First-principles data

Formula	Symmetry	Functional	Remark	Highest zone-center phonon frequency [cm⁻¹]
tetragonal Pb1 Sn2 Y1	#123	DFT-LDA	without LO-TO splitting	145